Calculated properties

Calculations on Re2Sm3O9 in P-1 with r2SCAN meta-GGA yield an effective electron mass at 4° to the a direction of 1.0 m0 and a me* at 10° from the (010) plane normal of 4.0 m0.

Calculations on CaTlSeI in R3m with r2SCAN+rVV10 yield an effective mass of conduction electrons within the a–b plane of 1.4 m0 and a conduction-band effective mass along c of 1.5 m0.

Calculations on CaH2Cl6 in C2/c with r2SCAN+rVV10 yield an effective electron mass at 20° to the a direction of 4.4 m0.

With r2SCAN+rVV10, we obtain for C14H12O8S in P-1 a me* at 8° from b of 1.4 m0 and an effective electron mass at 12° to the a* axis of 5.3 m0.

Calculations on Zn2GeSiP4 in I-4 with r2SCAN meta-GGA yield an effective mass of conduction electrons within the a–b plane of 0.81 m0 and a conduction-band effective mass along c of 0.38 m0.

With r2SCAN+U+rVV10, we obtain for CrScO2Br2 in Pmm2 an effective mass of electrons along the crystallographic a axis of 0.77 m0, a conduction-band effective mass along c of 2.0 m0 and an effective electron mass in the b direction of 7.0 m0.

With r2SCAN meta-GGA, we obtain for NaKS in Pnma a conduction-band effective mass along c of 0.31 m0, an effective mass of electrons along the crystallographic a axis of 0.32 m0 and an effective electron mass in the b direction of 0.34 m0.

Calculations on EuTi(BO3)2 in R-3 with r2SCAN meta-GGA yield an effective mass of conduction electrons within the a–b plane of 3.8 m0 and a conduction-band effective mass along c of 3.1 m0.

Calculations on Ru2SrBa3O9 in C2/c with r2SCAN meta-GGA yield an effective electron mass in the b direction of 2.2 m0 and an effective mass of electrons along the crystallographic a axis of 3.7 m0.

Calculations on La2BrCl5 in Pm with r2SCAN+rVV10 yield an effective electron mass at 2° to the [101] direction of 34 m0, an effective electron mass at 3° to the [10−1] direction of 41 m0 and an effective electron mass in the b direction of 45 m0.

Calculations on C3H5N7O2 in Cc with r2SCAN+rVV10 yield an effective electron mass at 7° to the a direction of 3.0 m0 and an electron mass 7° off the ab-plane normal of 11 m0.

Calculations on Sc2SrBa2O6 in I4/mmm with r2SCAN meta-GGA yield an effective mass of conduction electrons within the a–b plane of 0.94 m0.

With r2SCAN meta-GGA, we obtain for K3In(IO3)6 in P-1 an electron effective mass me* at 20° from c of 0.86 m0, an effective electron mass at 6° to the a direction of 1.6 m0 and a me* at 13° from the (010) plane normal of 3.0 m0.

Calculations on GaSiPS in P3m1 with r2SCAN+rVV10 yield an effective mass of conduction electrons within the a–b plane of 0.42 m0 and a conduction-band effective mass along c of 0.68 m0.

With r2SCAN+rVV10, we obtain for Al(OH)2I·2H2O in C2/c an effective electron mass at 17° to the a direction of 0.37 m0, an electron mass 17° off the ab-plane normal of 0.40 m0 and an effective electron mass in the b direction of 0.42 m0.

With r2SCAN meta-GGA, we obtain for LaY15O24 in C2 an effective electron mass at 17° to the a direction of 0.60 m0, an effective electron mass in the b direction of 0.61 m0 and an electron mass 17° off the ab-plane normal of 0.62 m0.

With r2SCAN+rVV10, we obtain for In2MgBa2As4 in C2/m an effective electron mass in the b direction of 0.21 m0, an effective electron mass at 30° to the [101] direction of 0.23 m0 and an effective electron mass at 12° to the [10−1] direction of 2.5 m0.

With r2SCAN+rVV10, we obtain for chalcopyrite InLiSe2 an effective mass of conduction electrons within the a–b plane of 0.25 m0 and a conduction-band effective mass along c of 0.27 m0.

With r2SCAN meta-GGA, we obtain for TaCdLaBaO6 in Cm an effective electron mass in the b direction of 0.87 m0, an effective electron mass at 16° to the a direction of 2.9 m0 and an electron mass 16° off the ab-plane normal of 7.2 m0.

With r2SCAN+rVV10, we obtain for SnMgCaCl6 in P-31c an effective mass of conduction electrons within the a–b plane of 1.3 m0 and a conduction-band effective mass along c of 1.1 m0.

Calculations on MnCo2O6 in Cmce with r2SCAN+U+rVV10 yield an effective mass of electrons along the crystallographic a axis of 1.7 m0, an effective electron mass in the b direction of 1.8 m0 and a conduction-band effective mass along c of 30 m0.

With r2SCAN+rVV10, we obtain for WPb2Li2O6 in P-3 an effective mass of conduction electrons within the a–b plane of 0.77 m0 and a conduction-band effective mass along c of 0.53 m0.

With r2SCAN+rVV10, we obtain for RuTe8Cl2 in C2/c an effective electron mass at 6° to the a direction of 0.28 m0, an electron mass 6° off the ab-plane normal of 0.69 m0 and an effective electron mass in the b direction of 6.6 m0.

With r2SCAN meta-GGA, we obtain for SnSr2O4 in P4_2/ncm an effective mass of conduction electrons within the a–b plane of 0.37 m0 and a conduction-band effective mass along c of 0.51 m0.